{"compound": "Zr4C3O", "space_group": "Cmmm", "method": "DFT-r2SCAN", "elastic Debye temperature [K]": 692.7}
{"compound": "Au3Al3Se5S", "space_group": "Cm", "method": "DFT-r2SCAN", "elastic Debye temperature [K]": 223.4}